Q: What does r²SCAN+rVV10 give for BiAlSeCl4 (I-4)?
A: The effective mass of conduction electrons within the a–b plane is 1.9 mₑ and the electron effective mass along the c axis is 6.0 mₑ.

Q: What does DFT-r2SCAN give for SrMgCr2O8 (P-3m1)?
A: The effective mass of conduction electrons within the a–b plane is 5.0 mₑ and the electron effective mass along the c axis is 10 mₑ.

Q: What does DFT-r2SCAN give for Cu2CdF8 (I422)?
A: The effective mass of conduction electrons within the a–b plane is 9.7 mₑ and the electron effective mass along the c axis is 2.2 mₑ.

Task: estimate the r²SCAN+rVV10 result for K2LaPuS4 (P2/m).
Answer: electron mass parallel to the b-axis 3.3 mₑ and effective electron mass at 7° to the a* axis 39 mₑ

Task: estimate the r²SCAN+rVV10 result for LiAcOI2 (P4/nmm).
Answer: effective mass of conduction electrons within the a–b plane 0.40 mₑ

Q: What does DFT-r2SCAN give for LiZnBO3 (P-1)?
A: The electron effective mass at 15° from [1−1−1] is 0.48 mₑ, the effective electron mass at 29° to the a* axis is 0.50 mₑ and the me* at 22° from b is 0.54 mₑ.

Q: What does r²SCAN+rVV10 give for Rb3Al2Bi3 (Cmcm)?
A: The electron effective mass along the c axis is 0.26 mₑ, the electron m* (∥ a) is 0.81 mₑ and the electron mass parallel to the b-axis is 6.5 mₑ.

Q: What does r²SCAN+rVV10 give for C8H10N2O7S (P-1)?
A: The me* at 8° from b is 5.1 mₑ.

Q: What does DFT-r2SCAN give for SrZnO2 (Pnma)?
A: The electron mass parallel to the b-axis is 0.31 mₑ, the electron m* (∥ a) is 0.36 mₑ and the electron effective mass along the c axis is 0.39 mₑ.

Task: estimate the r²SCAN+rVV10 result for ErOBr (P4/nmm).
Answer: effective mass of conduction electrons within the a–b plane 0.44 mₑ and electron effective mass along the c axis 1.2 mₑ

Task: estimate the DFT-r2SCAN result for Na2Ba3(CN2)4 (P21/c).
Answer: electron mass parallel to the b-axis 3.1 mₑ, conduction-band effective mass at 5° from the c axis 3.2 mₑ and effective electron mass at 5° to the a* axis 4.7 mₑ

Q: What does r²SCAN+rVV10 give for SrCaMgAs2 (Cmc2_1)?
A: The electron m* (∥ a) is 0.17 mₑ, the electron effective mass along the c axis is 0.75 mₑ and the electron mass parallel to the b-axis is 0.91 mₑ.

Task: estimate the r²SCAN+U result for CeTiV2O6 (P1).
Answer: effective mass mn* for electrons 17° away from the a axis 14 mₑ and electron effective mass at 13° from [01−1] 20 mₑ

Task: estimate the r²SCAN+rVV10 result for C16H11N3O2 (P-1).
Answer: me* at 2° from b 6.2 mₑ and electron m* (∥ a) 19 mₑ

Task: estimate the r²SCAN+rVV10 result for In2ZrCl5F (I4mm).
Answer: effective mass of conduction electrons within the a–b plane 1.3 mₑ and electron effective mass along the c axis 7.4 mₑ

Task: estimate the DFT-r2SCAN result for ordered AuAlSe1.5S0.5 (C2).
Answer: effective electron mass at 22° to the a* axis 0.29 mₑ, electron effective mass at 19° from [10−1] 0.36 mₑ and electron mass parallel to the b-axis 0.63 mₑ

Q: What does DFT-r2SCAN give for KCd4P3 (R-3m)?
A: The effective mass of conduction electrons within the a–b plane is 0.070 mₑ and the electron effective mass along the c axis is 0.33 mₑ.

Task: estimate the r²SCAN+rVV10 result for CsMgScBr6 (P312).
Answer: effective mass of conduction electrons within the a–b plane 16 mₑ and electron effective mass along the c axis 43 mₑ

Q: What does r²SCAN+U give for ZnNiFeO(PO4)2 (Pnma)?
A: The electron mass parallel to the b-axis is 0.94 mₑ and the electron m* (∥ a) is 9.4 mₑ.

Q: What does r²SCAN+rVV10 give for ordered Mg0.5Hg0.5Se (P3m1)?
A: The effective mass of conduction electrons within the a–b plane is 0.083 mₑ and the electron effective mass along the c axis is 0.13 mₑ.

Task: estimate the DFT-r2SCAN result for Ca3Al3N5 (P-1).
Answer: electron effective mass at 18° from [111] 0.35 mₑ, electron effective mass at 16° from [1−10] 0.38 mₑ and electron effective mass at 5° from [11−1] 0.49 mₑ

Q: What does r²SCAN+rVV10 give for Cs2LiAsS4 (Cmc2_1)?
A: The electron m* (∥ a) is 0.37 mₑ, the electron effective mass along the c axis is 5.3 mₑ and the electron mass parallel to the b-axis is 17 mₑ.

Q: What does DFT-r2SCAN give for KCd(CO3)F (P-6c2)?
A: The effective mass of conduction electrons within the a–b plane is 0.54 mₑ and the electron effective mass along the c axis is 0.62 mₑ.

Q: What does r²SCAN+rVV10 give for NaAsF4 (P2_1/c)?
A: The electron effective mass along the c axis is 1.7 mₑ, the electron mass parallel to the b-axis is 3.8 mₑ and the conduction-band effective mass along the bc-plane normal is 18 mₑ.